1. a-SiO2 with a surface OH coverage of 4.1 per nm², reaction O-[C3H9Si]* + MoO2Br2 → O-MoOBr2(O[C3H9Si])* at a full inhibitor layer of (dimethylamino)trimethylsilane (bound by SiMe3(NMe2) + H* → SiC3H9* + C2H7N; 2.8 per nm²), 1.45 nm² cell, gas at 10 Pa: transition-state theory on rev-vdW-DF2//r²SCAN+rVV10 (remark: not checked against measurements; one patch of a glass that a learned potential made; the slab has a lower form; with estimated vibrations) log10[k(400 °C)/s⁻¹] for the adsorbed precursor state reacting -0.2
2. amorphous form of InGaZnO4, O atom (neighbours Zn at 1.97 Å (which has 2 O), Zn at 2.01 Å (4 O), In at 2.20 Å (6 O), In at 2.23 Å (6 O); 2.42 Å from the defect) at an O vacancy holding one H (charge -1; as H on metal; the missing O was bonded to 1 Ga and 2 Zn; nearest metals Ga at 1.7 Å, Zn at 1.9 Å, Zn at 2.1 Å, Ga at 3.2 Å and Ga at 3.6 Å): HSE06 ΔSCF on r²SCAN geometries (remark: not checked against measurements; a learned potential made the glass; it may ionize in a larger cell; metals trap two of the electrons, and in HSE06 such forms are almost never as stable as charge +1; without the cell's charged background, about 0.2 eV higher per unit of positive charge) EB(O 1s) − ⟨EB(O 1s, defect-free film)⟩ -0.33 eV
3. aminated monoclinic HfO2(001), with 3.8 bridging NH2 and 3.8 bridging OH per nm², reaction aniline → NHPh* + H* (by N-H scission), 1.06 nm² cell: rev-vdW-DF2//r²SCAN+rVV10 (remark: not checked against measurements; the slab has a lower form) reaction energy from the separated reactants to the adsorbed products -0.33 eV
4. the reaction CH3CO* → CH2CO* + H* on Ru(10-15): RPBE//rev-vdW-DF2 forward barrier Ea,fwd, referenced to the adsorbed reactant 0.69 eV